Simulation summary

## AlN, defect pair of an Al monovacancy and a Sc-on-Al substitution, charge -1, spin 1, about Cs symmetry, nucleus: Al with 4 N at 1.87 to 1.89 Å, 1.89 Å from the atom with the most spin, mean of 2 alike
PBEsol on HSE06 geometries results
²⁷Al quadrupolar coupling constant: 3.16 MHz
Voronoi spin population of the atom: 0.005 electrons

## alpha-Al2O3 (R-3c), defect pair of a Ca-on-Al substitution and a C-on-O substitution, charge -1, spin 1, about C1 symmetry, nucleus: Al with 5 O at 1.86 to 2.01 Å and 1 C at 1.94 Å, 1.94 Å from the atom with the most spin
r2SCAN on HSE06 geometries results
²⁷Al quadrupolar coupling constant: -9.66 MHz
Voronoi spin population of the atom: 0.047 electrons